| Formula | Symmetry | Case | Functional | Result |
|---|---|---|---|---|
| monoclinic As1 Be2 P3 Si2 | C2 | interstitial Ni (Ni_i) | the study of a defect (r2SCAN, against HSE06's band edges) | defect's formation energy in mid-gap, under the growth that favours it 1.70 eV; interstitial's formation energy in mid-gap, from its element 1.12 eV |
| La2Mo2O9 | P1 | interstitial Cl | the study of a defect (r2SCAN, against HSE06's band edges) | defect's formation energy in mid-gap, under the growth that favours it 1.44 eV; interstitial's formation energy in mid-gap, from its element 0.09 eV |
| triclinic Hf2 N2 O1 | P1 | interstitial Li (Li_i) | the study of a defect (r2SCAN, against HSE06's band edges) | defect's formation energy in mid-gap, under the growth that favours it 1.16 eV; interstitial's formation energy in mid-gap, from its element -0.30 eV |
| tetragonal As4 Mg1 Si2 Zn1 | I-4 | Si-site B (B_Si) | the study of a defect (r2SCAN, against HSE06's band edges) | defect's formation energy in mid-gap, under the growth that favours it 0.95 eV |
| rhombohedral In6 Mo1 O12 | R-3 | interstitial Ag (Ag_i) | the study of a defect (r2SCAN, against HSE06's band edges) | defect's formation energy in mid-gap, under the growth that favours it 2.18 eV; interstitial's formation energy in mid-gap, from its element 2.18 eV |
| sulphotsumoite (Bi3Te2S) | - | interstitial Ca (Ca_i) | the study of a defect (r2SCAN+rVV10, against HSE06's band edges) | defect's formation energy in mid-gap, under the growth that favours it 1.39 eV; interstitial's formation energy in mid-gap, from its element -2.82 eV |
| Gd2S3-type Y2O3 | - | interstitial Be (Be_i) | the study of a defect (r2SCAN, against HSE06's band edges) | defect's formation energy in mid-gap, under the growth that favours it -2.92 eV; interstitial's formation energy in mid-gap, from its element -3.11 eV |
| orthorhombic Mg4 S1 Te3 | Pmm2 | Mg-site Li (Li_Mg) | the study of a defect (r2SCAN+rVV10, against HSE06's band edges, with one trapped carrier's self-interaction removed) | defect's formation energy in mid-gap, under the growth that favours it 0.21 eV |
| orthorhombic Al1 Lu1 O3 | Pnma | interstitial Se (Se_i) | the study of a defect (r2SCAN, against HSE06's band edges) | defect's formation energy in mid-gap, under the growth that favours it 10.28 eV; interstitial's formation energy in mid-gap, from its element 10.28 eV |
| Bi2GeS4 | R-3m | interstitial Fe | the study of a defect (r2SCAN+rVV10, against HSE06's band edges) | defect's formation energy in mid-gap, under the growth that favours it 0.48 eV; interstitial's formation energy in mid-gap, from its element -0.04 eV |
| rhombohedral Au3 Cs1 K2 Sb2 | R-3m | K self-interstitial (K_i) | the study of a defect (r2SCAN+rVV10, against HSE06's band edges) | defect's formation energy in mid-gap, under the growth that favours it 0.97 eV; interstitial's formation energy in mid-gap, from its element 0.38 eV |
| Lu2Mo3O12 | Pbcn | Co on Lu's site | the study of a defect (r2SCAN, against HSE06's band edges) | defect's formation energy in mid-gap, under the growth that favours it 1.19 eV |
| monoclinic Ge4 Se6 Si1 | Cc | Ge-site Ga (Ga_Ge) | the study of a defect (r2SCAN+rVV10, against HSE06's band edges) | defect's formation energy in mid-gap, under the growth that favours it 0.46 eV |
| triclinic Ag1 In1 S5 Zn3 | P1 | interstitial Na (Na_i) | the study of a defect (r2SCAN, against HSE06's band edges) | defect's formation energy in mid-gap, under the growth that favours it 1.18 eV; interstitial's formation energy in mid-gap, from its element -0.94 eV |
| triclinic Hf3 O8 Zr1 | P-1 | interstitial S (S_i) | the study of a defect (r2SCAN, against HSE06's band edges) | defect's formation energy in mid-gap, under the growth that favours it 4.67 eV; interstitial's formation energy in mid-gap, from its element 4.67 eV |
| Sr2Ti3O8 | C2/m | Lu on Ti's site | the study of a defect (r2SCAN, against HSE06's band edges, with one trapped carrier's self-interaction removed) | defect's formation energy in mid-gap, under the growth that favours it 1.13 eV |
| triclinic C20 F28 Mg1 N2 | P-1 | C-site Ga (Ga_C) | the study of a defect (r2SCAN+rVV10, against HSE06's band edges) | defect's formation energy in mid-gap, under the growth that favours it 5.27 eV |
| MgTa2N4 | Cmcm | interstitial Cl | the study of a defect (r2SCAN, against HSE06's band edges) | defect's formation energy in mid-gap, under the growth that favours it 6.45 eV; interstitial's formation energy in mid-gap, from its element 4.13 eV |
| chalcopyrite CdGeAs2 | - | interstitial Na (Na_i) | the study of a defect (r2SCAN, against HSE06's band edges) | defect's formation energy in mid-gap, under the growth that favours it 0.86 eV; interstitial's formation energy in mid-gap, from its element -0.21 eV |
| 24R-SiC | - | Si-site Zn (Zn_Si) | the study of a defect (r2SCAN, against HSE06's band edges) | defect's formation energy in mid-gap, under the growth that favours it 3.69 eV |
| rhombohedral Ga4 In1 Sb5 | R3m | In-site Cu (Cu_In) | the study of a defect (r2SCAN+rVV10, against HSE06's band edges) | defect's formation energy in mid-gap, under the growth that favours it 0.53 eV |
| rhombohedral In2 O6 Sn1 Zn1 | R3 | In-site Co (Co_In) | the study of a defect (r2SCAN, against HSE06's band edges) | defect's formation energy in mid-gap, under the growth that favours it 0.99 eV |
| monoclinic Al2 Ga1 P3 | Cc | P-site Ge (Ge_P) | the study of a defect (r2SCAN, against HSE06's band edges, with one trapped carrier's self-interaction removed) | defect's formation energy in mid-gap, under the growth that favours it 1.11 eV; defect's formation energy in mid-gap on its cheapest site, under the growth that favours it 0.95 eV |
| orthorhombic O3 Pb1 Zr1 | Pbam | Zr-site Fe (Fe_Zr) | the study of a defect (r2SCAN, against HSE06's band edges) | defect's formation energy in mid-gap, under the growth that favours it 0.14 eV |